Simulation summary

r2SCAN+rVV10 predicts that a shorted metal-ferroelectric-metal structure of Pca2_1 ZrO$_{2}$(001) with Ti-terminated TiN(111) as top and bottom electrodes (10 cation planes thick, rock-salt TiN strained to fit the film, abrupt single-domain model, polarization counted from cubic fluorite, at the interface that the polarization points away from) (remark: not checked against measurements) has an interlayer spacing between the last cation layer of the film and the first electrode layer of 2.78 Å, a rumpling of the electrode's first atomic plane of 0.16 Å, a net Bader charge on the half of the electrode adjacent to the interface of 5.91 e/nm², an avg. Bader charge, outermost film O of -1.41 e and a furthest extent of the film's oxygen beyond its last cation layer towards the electrode of 1.65 Å.